r2SCAN+rVV10 run on C4H16Cl2N8NiS4 in I4 finished: energy of formation = -0.34 eV/atom
r2SCAN run on N3Ti4 in I4/mmm finished: energy of formation = -1.73 eV/atom
r2SCAN run on Fe6GaNi5 in Immm finished: energy of formation = -0.12 eV/atom
r2SCAN run on LaHf2Sn in Cmcm finished: energy of formation = -0.50 eV/atom
r2SCAN+rVV10 run on Cl11La6Rh in C2/m finished: energy of formation = -2.49 eV/atom
r2SCAN run on H2LaPtSn in P6_3/mmc finished: energy of formation = -0.83 eV/atom
r2SCAN run on AgInO6Se2 in Pnma finished: energy of formation = -1.02 eV/atom
r2SCAN+rVV10 run on Bi2SnTe3Y6 in C2/m finished: energy of formation = -1.36 eV/atom
r2SCAN run on CuHoIn in P-62m finished: energy of formation = -0.51 eV/atom
r2SCAN+U run on K3Mn2O8 in R-3m finished: energy of formation = -1.55 eV/atom
r2SCAN run on Ga2Pt4ScZn in P4/mmm finished: energy of formation = -0.81 eV/atom
r2SCAN run on Rb2AgRhF6 in Fm-3m finished: energy of formation = -2.27 eV/atom
r2SCAN+U run on InVF6 in Fm-3m finished: energy of formation = -2.98 eV/atom
r2SCAN+rVV10 run on Cl3Pu in R-3 finished: energy of formation = -2.41 eV/atom; vs experimental value: Cl3Pu (P63/m): formation enthalpy -230 kcal/mol (298 K)
r2SCAN run on YPd6Zn in P4/mmm finished: energy of formation = -0.58 eV/atom
r2SCAN+U+rVV10 run on AgMn2I6 in P-31m finished: energy of formation = -0.56 eV/atom
r2SCAN run on Mg2ScZr in P4mm finished: energy of formation = -0.06 eV/atom
r2SCAN+rVV10 run on Br8KNpPb2 in P2/m finished: energy of formation = -1.45 eV/atom
r2SCAN run on Mg2Pd13 in P-1 finished: energy of formation = -0.25 eV/atom
r2SCAN run on NpCo2GeC in Cmcm finished: energy of formation = -0.31 eV/atom
r2SCAN run on CsF5NaNbO in Pbcn finished: energy of formation = -3.25 eV/atom
r2SCAN+rVV10 run on Cl6KLiSe in P312 finished: energy of formation = -1.25 eV/atom
r2SCAN+rVV10 run on F8PuRbSn2 in P2/m finished: energy of formation = -3.08 eV/atom
r2SCAN run on CeMgSi2 in I4_1/amd finished: energy of formation = -0.58 eV/atom
r2SCAN run on Rh2CuB in Cmcm finished: energy of formation = -0.25 eV/atom
r2SCAN run on Pd2AgAu in Imma finished: energy of formation = -0.10 eV/atom
r2SCAN run on F15Hf3Y in P-1 finished: energy of formation = -4.16 eV/atom
r2SCAN run on TlV3O6(SeO3)2 in P63 finished: energy of formation = -1.82 eV/atom
r2SCAN run on SrMgCu2 in P63/mmc finished: energy of formation = -0.05 eV/atom
r2SCAN run on BaAg2AuIn in Imm2 finished: energy of formation = -0.40 eV/atom
r2SCAN run on NaPb in I4_1/acd finished: energy of formation = -0.27 eV/atom; vs experimental value: formation enthalpy -11 kcal/mol, or -0.239 eV/atom (298 K)
r2SCAN run on Ga2LaNiZn in Imm2 finished: energy of formation = -0.55 eV/atom